Calculated properties

We ran PW91 on Ni [I4/mmm, #139] (remark: doubtful) and found that its density of states N(E) averaged over approximately EF ± 0.4 eV is 2.134 states/eV per atom.